First-principles data

Task: estimate the r2SCAN+rVV10 result for Re on Rh(100) in pseudomorphic registry.
Answer: misfit strain εm, fcc (100) reference at equal volume per atom (tensile positive) -2.4 %

Q: What does ωB97M-V/SMD//B3LYP-D4 with 12 explicit outer waters give for HO2⁻ binding to [Sc(H2O)7]³⁺ in water to give [Sc(HO2)(H2O)5]²⁺ with release of 2 H2O (ligand, in any protonation state: peroxide) (remark: this method missed its lab check; the method's mean absolute error on like measurements is 1.8 log units)?
A: The decadic logarithm of the complexation constant at 25 °C is 9.1 and the ΔG° of reaction at 25 °C is -52.0 kJ/mol.